Relaxed structures from a DFT study of interstitial Pd at the Lomer edge dislocation in Ge (Fd-3m)

They can include metastable forms and reference structures, such as a clean host or a free molecule. Learned potentials proposed many of the starting structures, and made any amorphous part.

The defect in the dipole's cell (Ge560Pd), relaxed in r2SCAN:
561
Lattice="19.962 -20.1924 -2.0262 19.9653 20.1924 1.9898 0 0 16.0607" pbc="T T T"
Ge 32.707 -6.335 -0.057
Ge 20.058 -18.034 -0.019
Ge 18.176 -16.552 -0.018
Ge 22.16 -16.59 -0.022
Ge 20.49 -12.273 -0.019
Ge 24.504 -12.267 -0.026
Ge 16.584 -12.221 -0.013
Ge 12.658 -12.096 -0.009
Ge 10.647 -10.77 -0.008
Ge 14.661 -10.772 -0.012
Ge 18.557 -10.8 -0.016
Ge 22.499 -10.821 -0.023
Ge 26.573 -10.84 -0.028
Ge 8.654 -6.778 -0.007
Ge 12.645 -6.777 -0.011
Ge 16.518 -6.614 -0.014
Ge 20.392 -6.494 -0.02
Ge 24.428 -6.453 -0.027
Ge 28.589 -6.292 -0.024
Ge 10.649 -5.477 -0.009
Ge 6.792 -5.268 -0.007
Ge 14.507 -5.269 -0.012
Ge 18.351 -5.059 -0.017
Ge 22.33 -5.032 -0.02
Ge 26.404 -4.96 -0.04
Ge 34.857 -4.963 -0.036
Ge 30.687 -4.802 -0.037
Ge 9.402 -1.313 -0.01
Ge 11.892 -1.314 -0.01
Ge 5.649 -0.821 -0.005
Ge 15.641 -0.821 -0.016
Ge 1.627 -0.745 -0.005
Ge 19.661 -0.742 -0.019
Ge 23.686 -0.686 -0.022
Ge 37.528 -0.692 -0.04
Ge 33.45 -0.571 -0.029
Pd 30.011 -1.184 1.036
Ge 30.873 -3.25 1.923
Ge 19.7 -19.443 1.99
Ge 22.34 -15.155 1.986
Ge 18.359 -15.135 1.99
Ge 20.396 -13.701 1.987
Ge 24.429 -13.734 1.982
Ge 16.514 -13.593 1.994
Ge 10.648 -9.434 2
Ge 14.662 -9.432 1.996
Ge 18.557 -9.404 1.992
Ge 22.499 -9.369 1.984
Ge 26.575 -9.335 1.979
Ge 30.618 -9.325 1.974
Ge 8.637 -8.108 2.001
Ge 12.659 -8.108 1.997
Ge 16.585 -7.985 1.994
Ge 20.485 -7.922 1.988
Ge 24.5 -7.918 1.982
Ge 28.591 -7.817 1.975
Ge 10.65 -4.176 1.998
Ge 6.883 -3.908 2
Ge 14.418 -3.908 1.996
Ge 18.156 -3.643 1.99
Ge 22.121 -3.596 1.986
Ge 26.184 -3.527 1.977
Ge 35.081 -3.51 1.974
Ge 8.88 -2.601 1.998
Ge 12.419 -2.601 1.998
Ge 5.212 -2.219 2.003
Ge 16.087 -2.218 1.992
Ge 20.023 -2.149 1.989
Ge 24.025 -2.102 1.989
Ge 37.227 -2.114 1.969
Ge 33.14 -2.006 1.974
Ge 27.894 -1.787 1.988
Ge 8.28 1.974 2
Ge 13.01 1.974 1.993
Ge 4.115 2.115 2.004
Ge 17.173 2.118 1.99
Ge 21.188 2.165 1.988
Ge 36.072 2.217 1.973
Ge 25.111 2.26 2.003
Ge 28.822 2.604 1.997
Ge 32.368 2.576 1.996
Ge 10.644 3.245 1.996
Ge 6.309 3.5 1.999
Ge 14.978 3.501 1.993
Ge 19.086 3.608 1.99
Ge 23.05 3.67 1.993
Ge 26.821 3.913 1.989
Ge 34.376 3.884 1.98
Ge 30.606 4.163 1.985
Ge 8.625 7.835 1.996
Ge 12.674 7.834 1.993
Ge 16.755 7.925 1.991
Ge 20.764 7.928 1.988
Ge 24.67 7.979 1.985
Ge 28.6 8.097 1.985
Ge 10.65 9.344 1.993
Ge 14.689 9.349 1.99
Ge 18.756 9.376 1.99
Ge 22.699 9.399 1.985
Ge 26.597 9.422 1.985
Ge 24.748 13.579 1.983
Ge 16.857 13.733 1.985
Ge 20.879 13.697 1.986
Ge 22.916 15.133 1.987
Ge 18.944 15.157 1.988
Ge 20.057 -18.035 3.997
Ge 18.176 -16.552 3.997
Ge 22.16 -16.589 3.993
Ge 20.49 -12.273 3.995
Ge 24.504 -12.267 3.989
Ge 16.584 -12.22 4.001
Ge 12.659 -12.096 4.006
Ge 10.648 -10.77 4.008
Ge 14.661 -10.772 4.003
Ge 18.557 -10.8 3.999
Ge 22.499 -10.821 3.991
Ge 26.572 -10.84 3.986
Ge 8.654 -6.778 4.009
Ge 12.644 -6.778 4.005
Ge 16.516 -6.615 4.003
Ge 20.389 -6.495 3.996
Ge 24.422 -6.455 3.992
Ge 28.578 -6.277 3.967
Ge 32.678 -6.291 3.974
Ge 10.648 -5.478 4.006
Ge 6.792 -5.269 4.008
Ge 14.507 -5.269 4.004
Ge 18.349 -5.06 3.998
Ge 22.327 -5.032 3.993
Ge 26.393 -4.96 3.995
Ge 34.852 -4.957 3.98
Ge 30.643 -4.729 3.961
Ge 9.402 -1.313 4.006
Ge 11.892 -1.313 4.005
Ge 5.647 -0.821 4.011
Ge 15.643 -0.82 4
Ge 1.622 -0.745 4.013
Ge 19.664 -0.742 3.999
Ge 23.69 -0.685 4.001
Ge 37.517 -0.692 3.98
Ge 33.425 -0.563 3.979
Ge 27.703 -0.478 4.045
Ge 7.872 0.557 4.008
Ge 13.418 0.558 4.001
Ge 3.773 0.696 4.012
Ge 17.513 0.7 3.998
Ge 21.542 0.756 3.996
Ge 35.636 0.821 3.982
Ge 25.521 0.878 4.029
Ge 29.341 1.296 3.987
Ge 31.843 1.27 3.987
Ge 10.646 4.782 4.003
Ge 6.441 4.962 4.007
Ge 14.851 4.963 4
Ge 18.913 5.042 3.998
Ge 22.882 5.078 4.002
Ge 26.744 5.269 3.999
Ge 34.468 5.252 3.985
Ge 30.611 5.467 3.992
Ge 8.596 6.316 4.004
Ge 12.696 6.316 4.002
Ge 16.824 6.459 3.999
Ge 20.849 6.507 3.999
Ge 24.733 6.613 3.995
Ge 28.614 6.768 3.994
Ge 32.608 6.765 3.988
Ge 18.764 10.825 3.998
Ge 22.703 10.793 3.994
Ge 26.599 10.761 3.993
Ge 14.696 10.851 4
Ge 24.676 12.21 3.992
Ge 16.766 12.275 3.999
Ge 20.776 12.273 3.995
Ge 12.687 12.371 3.997
Ge 23.112 16.549 3.995
Ge 19.16 16.588 3.997
Ge 21.245 18.038 3.994
Ge 19.693 -19.444 6.004
Ge 22.34 -15.155 6.001
Ge 18.358 -15.135 6.005
Ge 20.396 -13.701 6.002
Ge 24.429 -13.734 5.997
Ge 16.515 -13.593 6.009
Ge 10.649 -9.435 6.016
Ge 14.661 -9.434 6.013
Ge 18.556 -9.406 6.008
Ge 22.497 -9.371 6
Ge 26.577 -9.328 5.989
Ge 30.614 -9.32 5.986
Ge 8.638 -8.109 6.017
Ge 12.659 -8.108 6.013
Ge 16.584 -7.986 6.011
Ge 20.484 -7.924 6.004
Ge 24.496 -7.919 5.999
Ge 28.592 -7.802 5.981
Ge 10.647 -4.176 6.013
Ge 6.876 -3.907 6.015
Ge 14.42 -3.908 6.012
Ge 18.165 -3.642 6.005
Ge 22.142 -3.6 6.002
Ge 26.253 -3.489 5.995
Ge 34.968 -3.494 5.988
Ge 30.614 -3.21 5.981
Ge 8.876 -2.6 6.013
Ge 12.418 -2.602 6.013
Ge 5.201 -2.22 6.018
Ge 16.092 -2.218 6.007
Ge 20.037 -2.152 6.004
Ge 24.053 -2.106 6.003
Ge 37.164 -2.11 5.986
Ge 28.209 -1.952 5.993
Ge 32.998 -1.967 5.989
Ge 8.28 1.974 6.016
Ge 13.011 1.974 6.009
Ge 4.114 2.115 6.02
Ge 17.175 2.118 6.006
Ge 21.192 2.164 6.006
Ge 36.071 2.218 5.989
Ge 25.114 2.258 6.029
Ge 28.832 2.597 5.996
Ge 32.375 2.576 5.99
Ge 10.644 3.245 6.011
Ge 6.309 3.5 6.015
Ge 14.979 3.501 6.009
Ge 19.088 3.607 6.006
Ge 23.053 3.668 6.015
Ge 26.829 3.905 6.004
Ge 34.378 3.888 5.991
Ge 30.61 4.162 5.997
Ge 8.624 7.836 6.011
Ge 12.673 7.835 6.009
Ge 16.755 7.925 6.007
Ge 20.764 7.929 6.006
Ge 24.67 7.982 6.003
Ge 28.601 8.098 6.001
Ge 10.649 9.346 6.008
Ge 14.689 9.349 6.008
Ge 18.756 9.376 6.007
Ge 22.698 9.401 6.003
Ge 26.598 9.422 6.001
Ge 24.748 13.579 6.001
Ge 16.852 13.736 6.011
Ge 20.877 13.697 6.006
Ge 22.915 15.132 6.002
Ge 18.942 15.158 6.004
Ge 20.055 -18.035 8.011
Ge 18.175 -16.552 8.012
Ge 22.159 -16.589 8.008
Ge 20.489 -12.274 8.011
Ge 24.505 -12.264 8.003
Ge 16.582 -12.225 8.02
Ge 12.658 -12.102 8.025
Ge 10.649 -10.772 8.024
Ge 14.659 -10.776 8.021
Ge 18.554 -10.802 8.016
Ge 22.497 -10.822 8.007
Ge 26.573 -10.835 7.999
Ge 8.652 -6.777 8.024
Ge 12.643 -6.776 8.02
Ge 16.517 -6.614 8.018
Ge 20.389 -6.495 8.011
Ge 24.422 -6.45 8.004
Ge 28.559 -6.294 7.996
Ge 32.663 -6.296 7.99
Ge 10.647 -5.477 8.021
Ge 6.789 -5.268 8.023
Ge 14.506 -5.269 8.019
Ge 18.35 -5.06 8.013
Ge 22.327 -5.034 8.01
Ge 26.393 -4.953 8.001
Ge 34.827 -4.954 7.995
Ge 30.608 -4.758 7.987
Ge 9.401 -1.312 8.021
Ge 11.892 -1.313 8.02
Ge 5.644 -0.822 8.026
Ge 15.648 -0.821 8.014
Ge 1.615 -0.746 8.027
Ge 19.676 -0.744 8.013
Ge 23.714 -0.689 8.011
Ge 37.504 -0.693 7.994
Ge 33.399 -0.555 7.999
Ge 27.814 -0.549 8.008
Ge 7.87 0.556 8.023
Ge 13.421 0.557 8.016
Ge 3.769 0.695 8.027
Ge 17.52 0.698 8.012
Ge 21.558 0.752 8.01
Ge 25.584 0.833 8.012
Ge 35.627 0.822 7.996
Ge 29.358 1.309 8.005
Ge 31.852 1.301 8.006
Ge 10.646 4.782 8.018
Ge 6.441 4.963 8.022
Ge 14.852 4.964 8.016
Ge 18.914 5.041 8.013
Ge 22.885 5.076 8.019
Ge 26.748 5.267 8.011
Ge 34.469 5.253 8
Ge 30.613 5.464 8.005
Ge 8.596 6.316 8.019
Ge 12.695 6.316 8.016
Ge 16.824 6.459 8.015
Ge 20.85 6.506 8.016
Ge 24.736 6.611 8.01
Ge 28.617 6.766 8.008
Ge 32.608 6.764 8.003
Ge 18.762 10.826 8.015
Ge 22.704 10.792 8.012
Ge 26.601 10.76 8.01
Ge 14.691 10.856 8.013
Ge 24.677 12.208 8.009
Ge 16.764 12.274 8.016
Ge 20.776 12.271 8.012
Ge 12.681 12.378 8.007
Ge 19.116 16.593 8.012
Ge 23.095 16.55 8.01
Ge 21.219 18.038 8.009
Ge 19.694 -19.444 10.018
Ge 22.34 -15.154 10.015
Ge 18.359 -15.135 10.019
Ge 20.396 -13.7 10.017
Ge 24.43 -13.732 10.011
Ge 16.512 -13.596 10.03
Ge 10.648 -9.434 10.03
Ge 14.661 -9.432 10.027
Ge 18.556 -9.405 10.023
Ge 22.497 -9.37 10.014
Ge 26.572 -9.334 10.009
Ge 30.611 -9.323 10.005
Ge 8.636 -8.108 10.031
Ge 12.658 -8.108 10.028
Ge 16.585 -7.985 10.025
Ge 20.484 -7.923 10.019
Ge 24.496 -7.918 10.011
Ge 28.585 -7.813 10.006
Ge 10.647 -4.175 10.029
Ge 6.875 -3.907 10.03
Ge 14.42 -3.907 10.027
Ge 18.167 -3.642 10.02
Ge 22.147 -3.599 10.017
Ge 26.261 -3.493 10.01
Ge 34.96 -3.494 10.004
Ge 30.612 -3.232 10.005
Ge 8.876 -2.6 10.028
Ge 12.419 -2.601 10.028
Ge 5.199 -2.22 10.033
Ge 16.094 -2.218 10.022
Ge 20.041 -2.153 10.02
Ge 24.061 -2.109 10.017
Ge 37.158 -2.111 10
Ge 28.23 -1.968 10.009
Ge 32.987 -1.971 10.004
Ge 8.279 1.973 10.03
Ge 13.012 1.973 10.023
Ge 4.113 2.114 10.034
Ge 17.179 2.116 10.019
Ge 21.198 2.16 10.017
Ge 25.145 2.228 10.017
Ge 36.068 2.218 10.004
Ge 28.834 2.596 10.014
Ge 32.382 2.589 10.015
Ge 10.644 3.245 10.026
Ge 6.308 3.5 10.029
Ge 14.981 3.5 10.023
Ge 19.094 3.605 10.019
Ge 23.071 3.65 10.018
Ge 26.833 3.903 10.017
Ge 34.383 3.895 10.011
Ge 30.611 4.165 10.015
Ge 8.624 7.838 10.025
Ge 12.672 7.837 10.023
Ge 16.753 7.927 10.022
Ge 20.76 7.934 10.018
Ge 24.675 7.978 10.02
Ge 28.605 8.094 10.018
Ge 10.647 9.349 10.022
Ge 14.685 9.353 10.021
Ge 18.753 9.379 10.021
Ge 22.701 9.398 10.019
Ge 26.601 9.419 10.017
Ge 24.744 13.581 10.015
Ge 16.837 13.742 10.021
Ge 20.869 13.7 10.019
Ge 22.908 15.133 10.017
Ge 18.929 15.159 10.019
Ge 20.059 -18.034 12.025
Ge 18.179 -16.55 12.025
Ge 22.161 -16.588 12.022
Ge 20.49 -12.274 12.026
Ge 24.505 -12.266 12.02
Ge 16.584 -12.221 12.034
Ge 12.658 -12.097 12.037
Ge 10.647 -10.77 12.038
Ge 14.661 -10.773 12.034
Ge 18.556 -10.8 12.031
Ge 22.498 -10.822 12.022
Ge 26.573 -10.839 12.018
Ge 8.652 -6.777 12.039
Ge 12.643 -6.776 12.035
Ge 16.517 -6.614 12.032
Ge 20.389 -6.494 12.026
Ge 24.421 -6.453 12.019
Ge 28.562 -6.295 12.017
Ge 32.663 -6.297 12.013
Ge 10.647 -5.477 12.036
Ge 6.789 -5.268 12.038
Ge 14.507 -5.269 12.034
Ge 18.35 -5.059 12.028
Ge 22.328 -5.033 12.025
Ge 26.393 -4.959 12.015
Ge 34.828 -4.956 12.011
Ge 30.609 -4.752 12.025
Ge 9.401 -1.312 12.036
Ge 11.892 -1.313 12.035
Ge 5.644 -0.822 12.04
Ge 15.647 -0.821 12.029
Ge 1.616 -0.746 12.042
Ge 19.675 -0.744 12.027
Ge 23.712 -0.69 12.023
Ge 37.506 -0.693 12.008
Ge 27.81 -0.555 12.015
Ge 33.402 -0.56 12.014
Ge 7.871 0.557 12.038
Ge 13.42 0.558 12.031
Ge 3.77 0.696 12.042
Ge 17.52 0.699 12.027
Ge 21.557 0.753 12.025
Ge 25.58 0.833 12.022
Ge 35.628 0.82 12.01
Ge 29.361 1.295 12.015
Ge 31.855 1.295 12.02
Ge 10.646 4.782 12.032
Ge 6.441 4.963 12.036
Ge 14.851 4.963 12.029
Ge 18.915 5.04 12.024
Ge 22.881 5.081 12.012
Ge 34.466 5.245 12.027
Ge 26.756 5.258 12.029
Ge 30.612 5.452 12.032
Ge 8.596 6.317 12.033
Ge 12.695 6.315 12.03
Ge 16.826 6.455 12.026
Ge 20.848 6.508 12.02
Ge 24.741 6.604 12.026
Ge 28.62 6.762 12.026
Ge 32.606 6.758 12.024
Ge 18.759 10.828 12.028
Ge 22.701 10.794 12.024
Ge 26.599 10.762 12.023
Ge 14.687 10.857 12.028
Ge 24.675 12.209 12.022
Ge 16.758 12.277 12.028
Ge 20.772 12.273 12.025
Ge 12.673 12.379 12.027
Ge 19.112 16.593 12.027
Ge 23.092 16.551 12.025
Ge 21.216 18.038 12.024
Ge 19.707 -19.442 14.032
Ge 22.34 -15.155 14.031
Ge 18.358 -15.136 14.036
Ge 20.395 -13.701 14.033
Ge 24.429 -13.734 14.027
Ge 16.513 -13.595 14.041
Ge 10.649 -9.433 14.045
Ge 14.662 -9.431 14.041
Ge 18.558 -9.404 14.038
Ge 22.499 -9.37 14.029
Ge 26.577 -9.333 14.026
Ge 30.618 -9.327 14.019
Ge 8.637 -8.108 14.046
Ge 12.659 -8.107 14.042
Ge 16.586 -7.985 14.039
Ge 20.485 -7.922 14.034
Ge 24.499 -7.919 14.026
Ge 28.592 -7.813 14.026
Ge 10.647 -4.176 14.044
Ge 6.877 -3.907 14.045
Ge 14.419 -3.907 14.041
Ge 18.164 -3.642 14.035
Ge 22.141 -3.599 14.032
Ge 26.245 -3.495 14.018
Ge 34.973 -3.497 14.02
Ge 8.876 -2.6 14.044
Ge 12.419 -2.602 14.043
Ge 5.202 -2.219 14.048
Ge 16.092 -2.218 14.037
Ge 20.036 -2.152 14.035
Ge 24.051 -2.105 14.033
Ge 37.168 -2.11 14.015
Ge 28.194 -1.954 14.034
Ge 33 -1.973 14.023
Ge 8.28 1.974 14.045
Ge 13.011 1.974 14.038
Ge 4.115 2.115 14.049
Ge 17.173 2.118 14.033
Ge 21.19 2.164 14.03
Ge 36.077 2.218 14.016
Ge 25.098 2.27 13.995
Ge 28.843 2.567 14.034
Ge 32.37 2.553 14.049
Ge 10.644 3.246 14.04
Ge 6.31 3.5 14.044
Ge 14.978 3.501 14.037
Ge 19.087 3.607 14.034
Ge 23.043 3.679 14.017
Ge 26.839 3.889 14.036
Ge 34.372 3.877 14.036
Ge 30.612 4.146 14.045
Ge 8.624 7.835 14.041
Ge 12.673 7.833 14.037
Ge 16.757 7.921 14.031
Ge 20.765 7.927 14.03
Ge 24.671 7.98 14.029
Ge 28.601 8.097 14.031
Ge 10.648 9.344 14.038
Ge 14.691 9.343 14.029
Ge 18.757 9.374 14.033
Ge 22.699 9.399 14.03
Ge 26.598 9.421 14.03
Ge 24.744 13.58 14.029
Ge 16.839 13.741 14.036
Ge 20.87 13.7 14.034
Ge 22.909 15.133 14.032
Ge 18.93 15.159 14.034
Ge 30.616 -3.218 14.054
Ge 27.606 -0.504 15.981
Ge 13.417 0.558 16.046
Ge 17.511 0.701 16.042
Ge 21.539 0.756 16.04
Ge 35.652 0.824 16.021
Ge 25.478 0.924 16.012
Ge 10.646 4.782 16.048
Ge 14.851 4.963 16.045
Ge 18.913 5.041 16.041
Ge 22.884 5.075 16.039
Ge 26.745 5.263 16.037
Ge 34.466 5.25 16.035
Ge 30.609 5.465 16.04
Ge 8.596 6.316 16.049
Ge 12.695 6.315 16.046
Ge 16.824 6.459 16.043
Ge 20.85 6.505 16.041
Ge 24.734 6.61 16.037
Ge 28.613 6.766 16.038
Ge 32.606 6.764 16.034
Ge 14.703 10.84 16.034
Ge 18.766 10.822 16.04
Ge 22.704 10.792 16.038
Ge 26.6 10.761 16.037
Ge 24.677 12.209 16.037
Ge 16.768 12.27 16.04
Ge 20.777 12.271 16.039
Ge 12.697 12.352 16.03
Ge 19.119 16.592 16.042
Ge 23.096 16.55 16.04
Ge 21.221 18.038 16.039
Ge 7.873 0.557 16.053
Ge 3.776 0.696 16.056
Ge 31.847 1.246 16.075
Ge 29.318 1.273 16.075
Ge 6.441 4.963 16.052
